Computed values

formula  case  theory  remark  result
amorphous InGaZnO4  In atom (bonded to 6 O; 3.76 Å from the defect) at an O vacancy holding one H (charge -1; as H on metal; the missing O was bonded to 1 In, 1 Ga and 1 Zn; nearest metals In at 1.8 Å, Zn at 1.9 Å, Ga at 2.1 Å, In at 2.7 Å and In at 3.5 Å)  LAK on r²SCAN geometries  such values missed their lab check, which had only other elements; a learned potential made the glass; it may ionize in a larger cell; metals trap two of the electrons, and in HSE06 such forms are almost never as stable as charge +1  quadrupole coupling C_Q of ¹¹⁵In 103 MHz
amorphous In-Zn-O with In:Zn = 1:2  In atom (bonded to 5 O and 1 H; to 6 O without the defect; 2.21 Å from the defect) at an O vacancy holding two H (charge +2; as one H on metal and a hydroxyl; the missing O was bonded to 2 In and 2 Zn; nearest metals Zn at 1.9 Å, In at 2.0 Å, In at 2.3 Å, Zn at 3.0 Å and Zn at 3.5 Å)  LAK on r²SCAN geometries  such values missed their lab check, which had only other elements; a learned potential made the glass  quadrupole coupling C_Q of ¹¹⁵In 130 MHz
amorphous In-Ga-Zn-O (In:Ga:Zn = 2:1:1)  In atom (bonded to 5 O; 3.79 Å from the defect) at an O vacancy holding one H (charge +1; as H on metal; the missing O was bonded to 2 Ga and 1 Zn; nearest metals Ga at 1.8 Å, Zn at 1.9 Å, Ga at 2.6 Å, Ga at 2.7 Å and Ga at 3.7 Å)  DFT-r2SCAN  such values missed their lab check, which had only other elements; a learned potential made the glass  quadrupole coupling C_Q of ¹¹⁵In -360 MHz; field-gradient asymmetry η 0.52
amorphous In-Ga-Zn oxide (In:Ga:Zn = 1:1:2)  In atom (bonded to 4 O and 1 H; to 5 O without the defect; 1.90 Å from the defect) at an O vacancy holding two H (charge +2; as one H on metal and a hydroxyl; the missing O was bonded to 1 In and 3 Zn; nearest metals Zn at 2.0 Å, Zn at 2.0 Å, In at 2.1 Å, Zn at 2.4 Å and Zn at 3.6 Å)  LAK on r²SCAN geometries  such values missed their lab check, which had only other elements; a learned potential made the glass  quadrupole coupling C_Q of ¹¹⁵In 192 MHz